Simulation summary

## Li3(N2H4)(BH4)3 (space group #4)
r2SCAN results
shortest N–H bond length: 1.02 angstrom
shortest B–H bond length: 1.21 angstrom
shortest Li–H bond length: 1.92 angstrom

## LaIr2P2 (space group #139)
r2SCAN results
shortest Ir–P bond length: 2.38 angstrom
shortest La–P bond length: 3.18 angstrom